First-principles data

With harmonic transition-state theory on rev-vdW-DF2, we obtain for C2H6_ad → 2 CH3_ad on Mo(111) (remark: this method missed its lab check on barriers) a log10(k_f/s⁻¹) at 200 °C of -5.2, a log10(k_f/s⁻¹) at 300 °C of -2.1, a log10(k_f/s⁻¹) at 400 °C of 0.1, a log10 of the backward rate constant in site⁻¹ s⁻¹ at 300 °C and unit coverages of -5.7 and a log10 of the fraction of gas-phase collisions with the surface that lead to reaction at 300 °C of -14.1.
With harmonic transition-state theory on r2SCAN+rVV10//rev-vdW-DF2, we obtain for the surface reaction SiCl4* → SiCl3* + Cl* on the Si-terminated MnP-type RhSi(011) surface (axes b < a < c) (remark: the same calculation in rev-vdW-DF2 missed its lab check on barriers) a log10(k_f/s⁻¹) at 200 °C of 1.8, a log10(k_f/s⁻¹) at 300 °C of 3.7, a log10(k_f/s⁻¹) at 400 °C of 5.0, a log10 of the backward rate constant in site⁻¹ s⁻¹ at 300 °C and unit coverages of -8.7 and a log10 of the fraction of gas-phase collisions with the surface that lead to reaction at 300 °C of -8.0.
With harmonic transition-state theory on RPBE//rev-vdW-DF2, we obtain for CCHCCHCHCHCO* → CCHCHCHCCHC* + O* on Rh(111) a log10(k_f/s⁻¹) at 200 °C of -4.1, a log10(k_f/s⁻¹) at 300 °C of -1.1, a log10(k_f/s⁻¹) at 400 °C of 1.0 and a log10 of the backward rate constant in site⁻¹ s⁻¹ at 300 °C and unit coverages of -1.5.
With harmonic transition-state theory on r2SCAN+rVV10//rev-vdW-DF2, we obtain for the reaction Ru(chd)(CO)3* → Ru(CO)3* + chd* on Ru(0001) precovered with 10.1 H per nm² (1.59 nm² cell, chd: 1,3-cyclohexadiene) (remark: the same calculation in rev-vdW-DF2 missed its lab check on clean surfaces' barriers; the barrier may be too high, as the path starts above the reactants' lowest state; the search may have missed a lower arrangement of the layer; only an estimate, as no saddle converged; may be too fast, as any rise to the separated fragments isn't counted) a log10(k_f/s⁻¹) at 200 °C of -2.0, a log10(k_f/s⁻¹) at 300 °C of 0.8, a log10(k_f/s⁻¹) at 400 °C of 2.8 and a log10(s_r) at 300 °C, with s_r the reactive sticking coefficient without blocking by the layer of 0.0.
Calculations on SiHBr* dissociation to SiH* + Br* over the hexagonal MoSi2(10-11) surface with Si termination with harmonic transition-state theory on RPBE//rev-vdW-DF2 yield a log10(k_f/s⁻¹) at 200 °C of 8.5, a log10(k_f/s⁻¹) at 300 °C of 9.2 and a log10(k_f/s⁻¹) at 400 °C of 9.7.
Calculations on the surface step AlH(CH3)2* + CuCl* → AlH(CH3)2Cl* + Cu* on the aluminum-terminated (001) face of θ-CuAl2 with harmonic transition-state theory on r2SCAN+rVV10//rev-vdW-DF2 (remark: the same calculation in rev-vdW-DF2 missed its lab check on barriers; no saddle, as the path falls straight to the products) yield a base-10 logarithm of the per-site forward rate constant in s⁻¹ at 200 °C and unit coverages of 10.4, a base-10 logarithm of the per-site forward rate constant in s⁻¹ at 300 °C and unit coverages of 10.6 and a base-10 logarithm of the per-site forward rate constant in s⁻¹ at 400 °C and unit coverages of 10.8.
With harmonic transition-state theory on optB88-vdW//rev-vdW-DF2, we obtain for CH3C(O)O* → CH3CO* + O* on Ir(211) (remark: the same calculation in rev-vdW-DF2 missed its lab check on barriers) a log10(k_f/s⁻¹) at 200 °C of -1.4, a log10(k_f/s⁻¹) at 300 °C of 0.9, a log10(k_f/s⁻¹) at 400 °C of 2.5 and a log10 of the backward rate constant in site⁻¹ s⁻¹ at 300 °C and unit coverages of -0.1.
Calculations on the reaction Ni(Me-amd)* + H* → Ni* + HMe-amd* on Ni/Si-terminated NiSi(111) (HMe-amd: N,N'-dimethylacetamidine, Me-amd: N,N'-dimethylacetamidinate) with harmonic transition-state theory on RPBE//rev-vdW-DF2 (remark: the saddle is only one stage's, and another may be higher; DFT didn't follow the whole path) yield a base-10 logarithm of the per-site forward rate constant in s⁻¹ at 200 °C and unit coverages of -3.4, a base-10 logarithm of the per-site forward rate constant in s⁻¹ at 300 °C and unit coverages of -0.5, a base-10 logarithm of the per-site forward rate constant in s⁻¹ at 400 °C and unit coverages of 1.5 and a log10 of the backward rate constant in site⁻¹ s⁻¹ at 300 °C and unit coverages of 7.3.
Calculations on the reaction cyclo[CH2CH2CHCHCH]* → CpH* + H* on Al-terminated γ-TiAl(110) with harmonic transition-state theory on r2SCAN+rVV10//rev-vdW-DF2 (remark: the same calculation in rev-vdW-DF2 missed its lab check on barriers; the slab's lower magnetic state isn't used) yield a log10(k_f/s⁻¹) at 200 °C of 5.0, a log10(k_f/s⁻¹) at 300 °C of 6.4, a log10(k_f/s⁻¹) at 400 °C of 7.4 and a log10 of the backward rate constant in site⁻¹ s⁻¹ at 300 °C and unit coverages of 5.2.
With harmonic transition-state theory on rev-vdW-DF2, we obtain for the reaction Al(CH3)3Cl* + Ir(CO)3* → Ir(CH3)(CO)3* + Al(CH3)2Cl* on Al/Ir-terminated IrAl(110) (remark: this method missed its lab check on barriers; only an estimate, as no saddle converged) a base-10 logarithm of the per-site forward rate constant in s⁻¹ at 200 °C and unit coverages of 1.3, a base-10 logarithm of the per-site forward rate constant in s⁻¹ at 300 °C and unit coverages of 3.0, a base-10 logarithm of the per-site forward rate constant in s⁻¹ at 400 °C and unit coverages of 4.2 and a log10 of the backward rate constant in site⁻¹ s⁻¹ at 300 °C and unit coverages of -4.0.
With harmonic transition-state theory on r2SCAN+rVV10//rev-vdW-DF2, we obtain for COOH* → COH* + O* on W(110) (remark: the same calculation in rev-vdW-DF2 missed its lab check on barriers) a log10(k_f/s⁻¹) at 200 °C of 11.1, a log10(k_f/s⁻¹) at 300 °C of 11.5, a log10(k_f/s⁻¹) at 400 °C of 11.7 and a log10 of the backward rate constant in site⁻¹ s⁻¹ at 300 °C and unit coverages of -5.2.
Calculations on the reaction CH3C(CH3)O* → CH3CCH3* + O* on Si-terminated C49-TiSi2(021) (axes a < c < b) with harmonic transition-state theory on RPBE//rev-vdW-DF2 (remark: the surface itself rearranges) yield a log10(k_f/s⁻¹) at 200 °C of 9.5, a log10(k_f/s⁻¹) at 300 °C of 10.2 and a log10(k_f/s⁻¹) at 400 °C of 10.7.